In$_5$GaTeSe$_5$, neutral $\mathrm{Te_{Se}}$ (site 2 of 5) in a sheet, 36-atom cell by BEEF-vdW → ionization energy 5.93 eV
HfTiS$_2$Se$_2$ [No. 6], two-dimensional crystal, 2 layers by GGA-PBEsol → ionization energy 5.58 eV
K$_2$NiF$_6$ [No. 225], (110)-oriented surface, 11.4 Å film by DFT-LDA → ionization energy 7.97 eV
CdZn$_2$Se$_3$ [No. 9], (010)-oriented surface, 18.4 Å film by HSE → ionization energy 6.24 eV
TlIO$_4$ [No. 88], (001)-oriented surface, 12.6 Å film by r²SCAN+SOC → ionization energy 7.55 eV
BaCaCdAs$_2$ [No. 36], (100)-oriented surface, 6.6 Å film by r²SCAN+rVV10 → ionization energy 3.81 eV
Rb$_2$SbF$_5$ [No. 63], (001)-oriented surface, 6.8 Å film by GGA-PBEsol → ionization energy 5.50 eV
RbNa2AuO2 [Pnnm], (001) surface, 10.1 Å film by r²SCAN → ionization energy 3.18 eV
Ga$_3$Al$_2$P$_5$ [No. 44], (100)-oriented surface, 7.7 Å film by GGA-PBEsol → ionization energy 5.54 eV
Y$_2$SSeH$_2$ [No. 164], (11$\bar{2}$0)-oriented surface, 7.5 Å film by r²SCAN → ionization energy 5.35 eV
PbZnTe$_2$ [No. 160], two-dimensional crystal, 2 layers by HSE06+D3 (remark: doubtful) → ionization energy 5.64 eV
AlB$_2$N$_2$P [No. 119], (100)-oriented surface, 7.4 Å film by DFT-LDA → ionization energy 4.67 eV
SrMg$_2$CrN$_4$ [No. 31], (110)-oriented surface, 8.8 Å film by MS-PBEl → ionization energy 2.59 eV
BaPtTe [No. 194], (11$\bar{2}$0)-oriented surface, 9.2 Å film by MGGAC → ionization energy 3.28 eV
ScAgF4 [P21/c], (010) surface, 7.8 Å film by DFT-LDA → ionization energy 6.82 eV
BaCaSn [Pnma], (001) surface, 14.3 Å film by GGA-PBEsol → ionization energy 2.46 eV
chalcopyrite LiAlTe$_2$, (110)-oriented surface, 15.7 Å film by DFT-LDA → ionization energy 5.88 eV
Rb$_2$CdF$_2$Cl$_2$ [No. 139], (100)-oriented surface, 9.1 Å film by DFT-LDA → ionization energy 6.21 eV
BaZnSe$_2$ [No. 84], (101)-oriented surface, 12.8 Å film by EV93 → ionization energy 5.06 eV
Ga$_2$SeS, neutral $\mathrm{Se_{Ga}}$ (next to 1 Ga, 1 S and 2 Se) in a sheet, 32-atom cell by HISS (remark: doubtful) → ionization energy 6.22 eV
HgIn$_4$As$_4$Se [No. 160], (11$\bar{2}$0)-oriented surface, 8.6 Å film by HSE → ionization energy 5.49 eV
In$_3$Ga$_2$P$_4$Sb [No. 160], (11$\bar{2}$0)-oriented surface, 8.2 Å film by r²SCAN → ionization energy 5.25 eV
CdI$_2$ [No. 164], two-dimensional crystal, 3 layers by DFT-LDA → ionization energy 6.53 eV
MgHgSe2 [I-42d], (110) surface, 10.6 Å film by LAK → ionization energy 6.07 eV
BiInSb$_2$Te$_6$ [No. 6], two-dimensional crystal, 1 layer by HSE06+D3(BJ) (remark: doubtful) → ionization energy 5.34 eV
alpha-Sn [Fd-3m], (311) surface, 5.9 Å film, hydrogen-capped by HSE → ionization energy 5.39 eV
SrYSe$_2$F [No. 129], (100)-oriented surface, 6.1 Å film by HISS → ionization energy 5.32 eV
Lu$_2$ZrO$_5$ [No. 63], (110)-oriented surface, 7.6 Å film by rev-vdW-DF2 → ionization energy 5.78 eV
MgSnN$_2$ [No. 122], (110)-oriented surface, 6.8 Å film by MS1 → ionization energy 5.21 eV
K$_4$CdBi$_2$ [No. 166], (11$\bar{2}$0)-oriented surface, 9.1 Å film by GGA-PBEsol → ionization energy 3.10 eV
Sn5S6Se4 [C2/m], sheet, 1 layer by DFT-LDA → ionization energy 6.36 eV
Rb2CdCl2Br2 [I4/mmm], (100) surface, 10.4 Å film by r²SCAN → ionization energy 6.33 eV